Calculated properties

* RbNiInCl6 in P312, (11-20) surface, 9.5 Å film: SOGGA electron affinity χ 5.51 eV
* TaS2H in R3m, rhombohedral, nanosheet, 2-layer-thick film: rev-vdW-DF2 electron affinity χ 4.33 eV
* AgHS in Ama2, (110) surface, 10.8 Å film: HSE06 hybrid DFT electron affinity χ 3.41 eV
* KInTe2 in I4/mcm, tetragonal, (100) surface, 12.8 Å thick film: GGA-PBEsol electron affinity χ 4.03 eV